Task: estimate the DFT (PBEsol) result for Ni3Si in Pm-3m (remark: without LO-TO splitting).
Answer: maximum zone-center phonon frequency (no LO-TO splitting) 338 cm-1

Task: estimate the DFT (PBEsol) result for HfK2O6Ru in Fm-3m, No. 225 (remark: doubtful; without LO-TO splitting).
Answer: maximum zone-center phonon frequency (no LO-TO splitting) 839 cm-1

Q: What does EAM (force field) give for Pt5Ni in P4/mmm (remark: without LO-TO splitting)?
A: The maximum zone-center phonon frequency (no LO-TO splitting) is 228 cm-1.

Q: What does vdW-DF-cx give for PtRu in P4/mmm, No. 123 (+4.5% shear strain between [100] and [001]) (remark: without LO-TO splitting)?
A: The maximum zone-center phonon frequency (no LO-TO splitting) is 225 cm-1.